DFT results

Calculations on a Ga atom (bonded to 4 O at 1.81 to 1.91 Å) in a-In–Ga–Zn–O with cation ratio In:Ga:Zn = 1:4:1 (melt-quench model no. 4, without defects) with LAK on r2SCAN geometries (remark: such values missed their lab check; a learned potential made the glass) yield a NQCC C_Q for Ga-71 of -24.4 MHz.
With LAK on r2SCAN geometries, we obtain for a Ga atom (bonded to 4 O; to 5 O without the defect; 3.91 Å from the defect) at an O vacancy (charge +2; the missing O was bonded to 3 In and 1 Ga; nearest metals Ga at 2.2 Å, In at 2.3 Å, In at 2.8 Å and Ga at 3.9 Å) in a-In–Ga–Zn–O with cation ratio In:Ga:Zn = 10:1:1 (remark: such values missed their lab check; a learned potential made the glass; includes a lasting rearrangement of the glass) a NQCC C_Q for Ga-71 of -20.7 MHz.